{"formula": "CaIrSn", "sg": "P4/nmm", "xc": "PBEsol", "density of states within about 0.2 eV of the Fermi level [states/eV per atom]": 0.486, "shear modulus (Hill average) [GPa]": 36.58, "Young's modulus (Hill average) [GPa]": 93.88, "elastic constant C11 [GPa]": 147.2, "elastic constant C12 [GPa]": 51.13, "elastic constant C13 [GPa]": 38.81}
{"formula": "Ga2Mo3VC2", "sg": "P3m1", "xc": "OFR2", "density of states within about 0.4 eV of the Fermi level [states/eV per atom]": 0.613}
{"formula": "Ag2Ba(11-20) slab", "sg": "P6/mmm", "case": "12.0 Å film", "xc": "HSE06", "work function [eV]": 2.85}
{"formula": "Co5La2B4", "sg": "Fmmm", "case": "Pt substituting for Co (PtCo) (site 1 of 3), 1 in 15", "xc": "r2SCAN", "density of states within about 0.4 eV of the Fermi level [states/eV per atom]": 0.468}